SOGGA gives Ti3Zn2Si (P4/mmm) (on the lattice of Ti3Zn2Ga) a density of states within about 0.2 eV of the Fermi level of 0.975 states/eV per atom.

BEEF-vdW predicts that Au2IrCd3 (P4/mmm) (keeping the Mg3IrAu2 lattice) has a density of states within about 0.2 eV of the Fermi level of 0.278 states/eV per atom.

r²SCAN+rVV10 gives InAu2Ni (P4/mmm) (keeping the PdAu2In lattice) a density of states within about 0.2 eV of the Fermi level of 0.509 states/eV per atom, a mean Fermi velocity of 5.830 10⁵ m/s, a spin polarisation near the Fermi level of -8.56 % and a largest spin moment on one atom of 0.268 μB.

WC+SOC gives Cu2Pt3Sr (P6/mmm) (remark: doubtful) a density of states within about 0.2 eV of the Fermi level of 0.576 states/eV per atom.

rev-vdW-DF2 predicts that cadmium germanium nitride (CdGeN2) (R3m) has a density of states within about 0.2 eV of the Fermi level of 0.141 states/eV per atom.

DFT-PBEsol gives inverse Heusler AlCoTi2 a density of states within about 0.2 eV of the Fermi level of 1.029 states/eV per atom, a mean Fermi velocity of 1.442 10⁵ m/s, a spin polarisation near the Fermi level of 98.86 % and a largest spin moment on one atom of 1.119 μB.

DFT-r2SCAN gives Lu4NO3 (Pm-3m) (on the lattice of Sc4NO3) a density of states within about 0.2 eV of the Fermi level of 0.214 states/eV per atom.

DFT-r2SCAN gives CrBaF6 (R-3m) (biaxially strained by +1% in the (0001) plane) (remark: doubtful: the run may have ended in a false, metastable or unconverged electronic or spin state) a density of states within about 0.2 eV of the Fermi level of 0.641 states/eV per atom and a spin polarisation near the Fermi level of 100 %.

DFT-HSE06 predicts that CuZn4 (I4/mmm) (keeping the Pt4Cu lattice) has a density of states within about 0.2 eV of the Fermi level of 0.262 states/eV per atom.

DFT-PBEsol predicts that Be2Hf (P6/mmm) has a density of states within about 0.2 eV of the Fermi level of 0.540 states/eV per atom, a mean Fermi velocity of 4.879 10⁵ m/s, a Drude plasma energy (mean over directions) of 5.209 eV, a Drude plasma energy (in the basal plane) of 4.753 eV, a Drude plasma energy (along c) of 6.019 eV and a resistivity times mean free path, ρλ (mean over directions) of 9.157 10⁻¹⁶ Ω m².

DFT-PBEsol gives TiTaSi (I4/mmm) (keeping the ZrTiSi lattice) a density of states within about 0.2 eV of the Fermi level of 0.675 states/eV per atom, a Drude plasma energy (in the basal plane) of 4.244 eV, a resistivity times mean free path, ρλ (mean over directions) of 13.75 10⁻¹⁶ Ω m², a resistivity times mean free path, ρλ (in the basal plane) of 11.06 10⁻¹⁶ Ω m² and a resistivity times mean free path, ρλ (along c) of 26.80 10⁻¹⁶ Ω m².

DFT (LDA) gives orthorhombic nickel germanide (Pnma) ([010] axis strained uniaxially by -3%) a density of states within about 0.2 eV of the Fermi level of 0.329 states/eV per atom.